* a free-standing (010) film of 4 cation layers cut from polar orthorhombic (Pca21) HfO2, polar axis c, with 2 × (O replaced by 2 F) on each face per 26 Å² cell: one-shot HSE06 on r²SCAN+rVV10 orbitals and geometries (remark: not checked against measurements; it may have no barrier to the lower form; only metastable) specific surface energy (mean of both faces, relative to the crystal and free HF and H2O at 0 K) -0.9 J m⁻², relative energy (references: monoclinic P21/c bulk, free HF and free H2O, 0 K) -307.9 meV per cation
* free-standing ZrO2 slab (parent phase: tetragonal P42/nmc, orientation: (101), cation layers: 5), indexing cell: 3.6 × 3.6 × 5.2 Å, adsorbate: O (as peroxide), coverage per face: 4 O per 45 Å² cell: one-shot HSE06 on r²SCAN+rVV10 orbitals and geometries (remark: not checked against measurements; it may have no barrier to the lower form; only metastable) specific surface energy (mean of both faces, relative to the crystal and free O2 at 0 K) 2.1 J m⁻², energy above the monoclinic bulk (space group P21/c), with O2 referenced to the free molecule at 0 K 692.8 meV per cation, E_ads per O bound as peroxide (vs. bare film + O2, negative if favorable) 0.667 eV, change in ionization potential relative to the bare film (from the bulk VBM, averaged over both surfaces) 0.38 eV
* free-standing Hf0.5Zr0.5O2 slab (parent phase: tetragonal P42/nmc, orientation: (101), cation layers: 5), 5 H2O adsorbed on each side of the slab per 45 Å² cell, Hf and Zr on alternating planes, indexed to a 3.6 × 3.6 × 5.2 Å bulk cell: one-shot HSE06 on r²SCAN+rVV10 orbitals and geometries (remark: the same calculation in r2SCAN+rVV10 missed its lab check; it may have no barrier to the lower form; only metastable) specific surface energy (mean of both faces, relative to the crystal and free H2O at 0 K) -0.4 J m⁻²
* Ni [Fm-3m], (112) surface, unreconstructed, vicinal to (111): LDA on rescaled PBEsol geometries (remark: not checked against measurements) specific surface energy 2.9 J m⁻²; vs measured: Ni (Fm-3m): mean surface energy 2.28 J/m²